First-principles data

Task: estimate the HSE result for YbPtAs (P-62m) (at 6 GPa) (remark: 4f levels left out).
Answer: theoretical bandgap 0.00 eV

Q: What does r²SCAN give for Mo3Cr2 (P4/mmm)?
A: The theoretical bandgap is 0.00 eV.